Calculated properties

Within LAK, Lu4Ru7Ge6 in #229 (cell and coordinates from the r²SCAN meta-GGA) is found to have a specific Sharvin conductance, (001) plane of 0.294 ×10¹⁵ S/m², a specific Sharvin conductance, (110) plane of 0.303 ×10¹⁵ S/m² and a specific Sharvin conductance, (111) plane of 0.304 ×10¹⁵ S/m².

Lu-substituted wurtzite Al0.83Sc0.17N (8.33% cation-site substitution) (zero stress, one Al36Sc8Lu4N48 special quasirandom structure (SQS)) was studied in HSE06 (remark: the same calculation in r2SCAN+rVV10 missed its lab check), where its thickness coupling coefficient kt² equals 15.7 %.

Within r2SCAN+rVV10, an N atom (bonded to 2 C and Ta, and to Ir of the surface; one of 3 alike) of intact adsorbed Ta(NMe2)5 on adsorbate-free Ir(111) (adsorbed at a surface density of 0.98 × 10¹⁴ per cm²) (remark: partly dissociated, with a bond stretched by over 18%) is found to have a bond length d(N-C) of 1.48 angstrom, a bond length d(N-Ta) of 2.28 angstrom, a nitrogen–iridium bond distance to the surface of 2.18 angstrom and a z coordinate relative to the highest non-hydrogen atom of the slab without adsorbate of 2.4 angstrom.

Within rev-vdW-DF2//r2SCAN+rVV10, the reaction Si2H5* → SiH(SiH3)* + H* (decomposition of an adsorbed fragment; the group's H moves to a surface Si atom that is two bonds from its site, and its Si atom bonds to a surface Si atom that is two bonds from its site) at the two atoms of one dimer (Si-Si2H5 and Si-H) on otherwise uncovered silicon (001) surface with 2×1 periodicity (2.36 nm² surface cell) (remark: r2SCAN+rVV10 missed its lab check on barriers; a bare dimer is flat rather than buckled in some state; a lower path may exist; other bonds change too) is found to have a forward reaction barrier, E_a,fwd of 1.28 eV and an E_a,rev of 1.62 eV.

Within LAK on r2SCAN geometries, an O atom (bonded to 2 In and 1 Ga; 2.99 Å from the defect) at interstitial H (charge -1; as H on metal; nearest metals In at 1.7 Å, In at 3.1 Å, In at 3.2 Å, Ga at 3.4 Å and Ga at 3.5 Å) in a-InGaZnO (In:Ga:Zn = 2:2:1) (remark: such values missed their lab check; a learned potential made the glass; usually not the lowest form at this charge; includes a lasting rearrangement of the glass) is found to have a ¹⁷O NMR quadrupolar coupling parameter C_Q of 5.15 MHz.

Within r2SCAN, an O vacancy holding one H (charge 0; as H on metal; the missing O was bonded to 3 In; nearest metals In at 2.1 Å, In at 2.1 Å, In at 3.1 Å, In at 3.7 Å and Ga at 3.7 Å) in amorphous In-Ga-Zn oxide (In:Ga:Zn = 10:1:1) (remark: not checked against measurements; a learned potential made the glass; it may ionize in a larger cell; this form is never the stable one in HSE06) is found to have an In, Ga and H hyperfine-induced ESR width (SD of the full spectrum about its centre) of 494.0 mT, a residual In, Ga and H hyperfine-induced ESR width without the dominant nucleus (SD of the full spectrum about its centre) of 58.5 mT and a spin participation ratio (as a fraction of a cell of about 180 atoms) of 0.049.

An O atom (bonded to 2 In and 2 Ga; 2.88 Å from the defect) at interstitial H (charge -1; as a hydroxyl; nearest metals In at 2.6 Å, Zn at 2.6 Å, Ga at 2.7 Å, In at 2.7 Å and In at 2.7 Å) in amorphous InGaZnO4 was studied in r2SCAN (remark: such values missed their lab check; a learned potential made the glass; metals trap two of the electrons, and in HSE06 such forms are almost never as stable as charge +1), where its ¹⁷O NMR quadrupolar coupling parameter C_Q equals 2.02 MHz and its EFG asymmetry parameter η equals 0.61.

wurtzite Al0.75Sc0.25N with Ti on 8.33% of the cation sites and C on 8.33% of the anion sites (σ = 0, monodomain, single SQS configuration, Al32Sc12Ti4C4N44) was studied in r2SCAN+rVV10, where its clamped-ion term e33^(0) equals -0.55 C/m², its e33, ionic part equals 3.14 C/m² and its C33 at fixed internal atomic coordinates equals 369 GPa.

WCl6* + SiCl3* → WCl5* + SiCl4* on tetragonal WSi2(112) (Si termination) was studied in optB88-vdW//rev-vdW-DF2 (remark: this method puts whole depositions too far uphill), where its ΔE_r (each adsorbed species calculated separately) equals 0.06 eV.

Within ωB97X-D3(BJ), gaseous ZnCl2(C2H4)⁻ (doublet, anion of: dichloro(ethylene)zinc) is found to have a distance from central Zn to ligand Cl of 2.243 angstrom, a shortest centre–ligand Zn–C bond distance of 2.037 angstrom, a longest Zn–C distance from the central atom to a ligand of 2.638 angstrom, a smallest C2H4-Zn-Cl angle of 119 degrees, a largest C2H4-Zn-Cl angle of 120 degrees and a Cl–Zn–Cl interatomic angle of 117 °.

the gas-phase dissociation AlCl(OSiMe3) → Al(OSiMe3) + Cl was studied in CCSD(T)//ωB97X-D3(BJ) (remark: not checked against measurements), where its bond cleavage energy at 0 K equals 2.94 eV.

Within CCSD(T)//ωB97X-D3(BJ), the gas-phase dissociative electron attachment e⁻ + SbHMe → SbMe⁻ + H (remark: not checked against measurements) is found to have a thermodynamic threshold energy at 0 K of 1.58 eV.

the gas-phase reaction Bi(OEt)3 → Bi(OH)(OEt)2 + C2H4 was studied in PBE0-D3(BJ) (remark: not checked against measurements), where its enthalpy of activation at 298 K (one step) equals 245.6 kJ mol⁻¹ and its entropy of activation at 298 K and 1 bar (one step) equals 5 J/(mol K).

MnP-type molybdenum monoarsenide (crystal structure from r2SCAN, cell edges b, a, c in order of increasing length) was studied in PBEsol + Boltzmann transport with a constant mean free path (remark: not checked against measurements), where its orbital MR (B ⊥ I, Bλ = 100 T nm, three-axis average) equals 1.2 %, its orbital MR (B ⊥ I, Bλ = 1000 T nm, three-axis average) equals 30 %, its longitudinal orbital magnetoresistance Δρ/ρ at Bℓ = 100 T nm, averaged over three axes equals 0.73 % and its longitudinal orbital magnetoresistance Δρ/ρ at Bℓ = 1000 T nm, averaged over three axes equals 14 %.

Within scalar-relativistic LDA, an isolated pair of neutral Sn atoms (lowest electronic state found, relative to the separate atoms) (remark: not checked against measurements) is found to have a two-body interaction energy at 1.4 Å separation of 45.67 eV, a two-body interaction energy at 1.5 Å separation of 28.95 eV, a two-body interaction energy at 1.6 Å separation of 18.02 eV, a two-body interaction energy at 1.8 Å separation of 5.945 eV, a two-body interaction energy at 2 Å separation of 0.610 eV and a two-body interaction energy at 2.2 Å separation of -1.682 eV.

Within RPBE + transition-state theory with r2SCAN vibrations, TiSi2 (titanium disilicide) in #70 (0.2 at.% excess Si, axis setting a < b < c) (remark: the same calculation in r2SCAN missed its lab check on diffusion in compounds; leaves out a mechanism that could be faster; a lower path may exist) is found to have a diffusion activation energy Q of Ti in the c direction at 300 °C (net atomic transport, not tracer) of 4.00 eV, a log₁₀ of the c-axis Ti diffusivity for net mass transport (not the tracer diffusivity) in cm²/s at 100 °C of -56.1, a log₁₀ of the c-axis Ti diffusivity for net mass transport (not the tracer diffusivity) in cm²/s at 300 °C of -37.2 and a log₁₀ of the c-axis Ti diffusivity for net mass transport (not the tracer diffusivity) in cm²/s at 400 °C of -32.0.